Simulation summary

We ran PBEsol on a neutral O vacancy defect (v<sub>O</sub>) (next to 4 Li and 2 Np) in Li<sub>4</sub>NpO<sub>5</sub> (No. 87) (30 atoms/cell) and found that its net spin moment of the cell is 5 μB and its largest spin moment on one atom is 1.347 μB. When a Cr-on-Mn substitution (Cr<sub>Mn</sub>) in MnPtNi<sub>2</sub>N (No. 123) (1 in every 8 substituted) is calculated with r²SCAN (remark: doubtful), the net spin moment of the cell is 5.553 μB. When a neutral Cd vacancy in MgCd6ZnSe8 (I-4m2) (32-atom cell) is calculated with r²SCAN (remark: doubtful: the moment doesn't fit the electron count, so bands are partly filled on this k-mesh), the net spin moment of the cell is 1.25 μB and the largest spin moment on one atom is 0.216 μB. We ran r²SCAN on a Sn-on-Ga substitution (Sn<sub>Ga</sub>) in CuGaBr<sub>4</sub> (No. 82) (x_Sn = 20%) and found that its net spin moment of the cell is 1 μB and its largest spin moment on one atom is 0.152 μB. When an As-on-S substitution (As<sub>S</sub>) (next to 1 Mg and 3 Y) in Mg<sub>2</sub>Y<sub>3</sub>CrS<sub>8</sub> (No. 166) (1 in every 16 substituted) is calculated with r²SCAN (remark: doubtful), the net spin moment of the cell is 7 μB. We ran r²SCAN on a neutral Sn vacancy defect (v<sub>Sn</sub>) in ordered Ba<sub>0.5</sub>Ca<sub>0.5</sub>SnO<sub>3</sub> (No. 31) (40 atoms/cell) and found that its net spin moment of the cell is 4 μB and its largest spin moment on one atom is 0.652 μB. When a P-on-Zn substitution (P<sub>Zn</sub>) in zinc-blende ZnSe (1 in every 16 substituted) is calculated with OFR2, the net spin moment of the cell is 0.926 μB and the largest spin moment on one atom is 0.251 μB. We ran r²SCAN on a neutral Rb vacancy defect (v<sub>Rb</sub>) (site 2 of 2) in Rb<sub>3</sub>LaCl<sub>6</sub> (No. 148) (30 atoms/cell) (remark: doubtful) and found that its net spin moment of the cell is 1 μB. When a Ti-on-In substitution (Ti<sub>In</sub>) (site 7 of 7) in In<sub>7</sub>NP<sub>3</sub>As<sub>3</sub> (No. 44) (1 in every 14 substituted) is calculated with r²SCAN (remark: doubtful: the moment doesn't fit the electron count, so bands are partly filled on this k-mesh), the net spin moment of the cell is 0.875 μB and the largest spin moment on one atom is 0.655 μB. We ran r²SCAN on Ba<sub>3</sub>NiO<sub>4</sub> (No. 167) and found that its net spin moment of the cell is 8 μB and its largest spin moment on one atom is 1.373 μB. When a neutral Hg-on-Se antisite defect (Hg<sub>Se</sub>) (site 3 of 4) in HgZn<sub>5</sub>Se<sub>6</sub> (No. 146) (24 atoms/cell) is calculated with LDA, the net spin moment of the cell is 0.000 μB and the largest spin moment on one atom is 0.000 μB. We ran PBEsol on a neutral F interstitial in Y2SiMoO8 (C2) (24-atom cell) (remark: doubtful: it relaxed to a cell whose proportions differ from the given one's by over 8%) and found that its net spin moment of the cell is 1 μB and its largest spin moment on one atom is 0.205 μB.